Task: estimate the LAK on r²SCAN geometries result for a Ga atom (bonded to 5 O at 1.86 to 2.03 Å) in non-crystalline InGaZnO4 formed by cooling at 270 kelvin per picosecond (pristine structure from quench run 4) (remark: such values missed their lab check; a learned potential made the glass; the sign means little, as η is near 1).
Answer: ⁷¹Ga quadrupole coupling C_Q (eQV_zz/h) 5.7 MHz